Computed values

Q: What does r2SCAN+U give for spodiosite-type CrCa₂O₄Cl?
A: The rms displacement along one axis at 0 K (Ca) is 0.051 Å, the rms displacement along one axis at 0 K (Cr) is 0.039 Å, the rms displacement along one axis at 0 K (Cl) is 0.061 Å and the rms displacement along one axis at 0 K (O) is 0.060 Å.

Task: estimate the r2SCAN result for CaTeO₄ (#60).
Answer: rms displacement along one axis at 0 K (Ca) 0.049 Å, rms displacement along one axis at 0 K (Te) 0.030 Å and rms displacement along one axis at 0 K (O) 0.057 Å